Q: What does DFT-r2SCAN give for Cu2Ga3 (C2/c)?
A: The minimum Cu–Ga interatomic distance is 2.45 Å.

Task: estimate the DFT-r2SCAN result for Rb$_{3}$AlF$_{7}$ (P4/mbm, #127).
Answer: minimum Al–F interatomic distance 1.79 Å and minimum Rb–F interatomic distance 2.80 Å

Task: estimate the DFT-r2SCAN result for Ni$_{2}$Au$_{3}$Zn$_{4}$ (C2/m, #12).
Answer: minimum Au–Zn interatomic distance 2.59 Å and minimum Ni–Zn interatomic distance 2.60 Å

Q: What does DFT-r2SCAN give for YMg$_{2}$Cu$_{4}$ (I4/mmm, #139)?
A: The Cu–Cu nearest-neighbor distance is 2.43 Å, the Mg–Mg nearest-neighbor distance is 2.66 Å and the minimum Y–Cu interatomic distance is 2.92 Å.

Task: estimate the DFT-r2SCAN result for Sc$_{4}$RhInGa$_{2}$ (R$\bar{3}$m, #166).
Answer: minimum Sc–Rh interatomic distance 2.72 Å, minimum Sc–Ga interatomic distance 2.82 Å and minimum Sc–In interatomic distance 2.99 Å

Task: estimate the DFT-r2SCAN result for Pd$_{6}$PtAu$_{3}$ (Pbam, #55).
Answer: Pd–Pd nearest-neighbor distance 2.77 Å, minimum Pd–Au interatomic distance 2.78 Å and minimum Pd–Pt interatomic distance 2.79 Å

Task: estimate the DFT-r2SCAN result for HfTa$_{4}$Mo (C2/m, #12).
Answer: minimum Ta–Mo interatomic distance 2.74 Å and minimum Hf–Ta interatomic distance 2.92 Å

Q: What does r2SCAN+rVV10 give for (C10H10N2)(C4O4) (P-1)?
A: The minimum C–H interatomic distance is 1.08 Å, the minimum H–N interatomic distance is 1.09 Å, the C–C nearest-neighbor distance is 1.21 Å and the minimum C–O interatomic distance is 1.25 Å.

Task: estimate the r2SCAN+U result for K$_{3}$Co$_{2}$F$_{7}$ (C2, #5).
Answer: minimum Co–F interatomic distance 2.02 Å and minimum K–F interatomic distance 2.61 Å

Task: estimate the DFT-r2SCAN result for Sc$_{6}$Hf$_{3}$Zr (P2$_{1}$/m, #11).
Answer: minimum Sc–Hf interatomic distance 2.87 Å, minimum Sc–Zr interatomic distance 2.96 Å and Sc–Sc nearest-neighbor distance 3.16 Å

Task: estimate the DFT-r2SCAN result for Mn$_{4}$GeS$_{8}$ (F222, #22).
Answer: minimum Mn–S interatomic distance 2.26 Å and minimum Ge–S interatomic distance 2.27 Å

Task: estimate the r2SCAN+U result for ZnMnSnO4 (P4122).
Answer: minimum Sn–O interatomic distance 2.04 Å, minimum Mn–O interatomic distance 2.05 Å and minimum Zn–O interatomic distance 2.06 Å

Q: What does DFT-r2SCAN give for Li3HfV2S6 (C2/m)?
A: The minimum V–S interatomic distance is 2.44 Å, the minimum Hf–S interatomic distance is 2.52 Å and the minimum Li–S interatomic distance is 2.55 Å.

Q: What does DFT-r2SCAN give for LaSc$_{3}$Ni$_{8}$ (P3m1, #156)?
A: The Ni–Ni nearest-neighbor distance is 2.40 Å, the minimum Sc–Ni interatomic distance is 2.76 Å and the minimum La–Ni interatomic distance is 2.90 Å.

Task: estimate the r2SCAN+rVV10 result for Rb$_{3}$Bi$_{3}$ZrS$_{8}$ (R$\bar{3}$m, #166).
Answer: minimum Zr–S interatomic distance 2.61 Å, minimum Bi–S interatomic distance 2.81 Å and minimum Rb–S interatomic distance 3.27 Å

Task: estimate the DFT-r2SCAN result for V$_{4}$WRu$_{3}$ (Pmmm, #47).
Answer: minimum V–Ru interatomic distance 2.57 Å and minimum V–W interatomic distance 2.60 Å

Task: estimate the DFT-r2SCAN result for Ti$_{6}$NiRh$_{5}$ (Immm, #71).
Answer: minimum Ti–Rh interatomic distance 2.62 Å and minimum Ti–Ni interatomic distance 2.65 Å

Task: estimate the r2SCAN+rVV10 result for SrMg$_{2}$Br$_{6}$ (P$\bar{3}$1m, #162).
Answer: minimum Mg–Br interatomic distance 2.67 Å and minimum Sr–Br interatomic distance 3.05 Å

Q: What does DFT-r2SCAN give for Y8Pd2Ag (C2/m)?
A: The minimum Y–Pd interatomic distance is 2.77 Å and the minimum Y–Ag interatomic distance is 3.12 Å.

Task: estimate the DFT-r2SCAN result for YTaN$_{2}$ (P6$_{3}$/mmc, #194).
Answer: minimum Ta–N interatomic distance 2.24 Å and minimum Y–N interatomic distance 2.35 Å

Task: estimate the DFT-r2SCAN result for La$_{8}$MgHf$_{4}$O$_{20}$ (Pm, #6).
Answer: minimum Hf–O interatomic distance 1.93 Å, minimum Mg–O interatomic distance 2.00 Å and minimum La–O interatomic distance 2.30 Å

Q: What does DFT-r2SCAN give for CuTiVS$_{4}$ (Pmma, #51)?
A: The minimum Cu–S interatomic distance is 2.22 Å, the minimum V–S interatomic distance is 2.37 Å and the minimum Ti–S interatomic distance is 2.43 Å.

Task: estimate the DFT-r2SCAN result for Sc$_{4}$CS$_{3}$ (I4/mmm, #139).
Answer: minimum Sc–C interatomic distance 2.22 Å and minimum Sc–S interatomic distance 2.55 Å

Q: What does r2SCAN+U+rVV10 give for KBaFe2Cl8 (P-1)?
A: The minimum Fe–Cl interatomic distance is 2.25 Å, the minimum K–Cl interatomic distance is 3.14 Å and the minimum Ba–Cl interatomic distance is 3.15 Å.